Simulation summary

The (11-20) surface of MnPbTeO6 (P312) (10.2 Å film) was studied in r2SCAN+rVV10 (remark: not the ground state), where its electron affinity equals 5.17 eV.
Neutral hydrogen in an interstitial position in NbSrO3 (#140) (30 atoms per supercell, pure elements as reference) was studied in optB88-vdW (remark: doubtful: it includes the strain energy of another functional's geometry), where its defect formation energy equals 1.13 eV.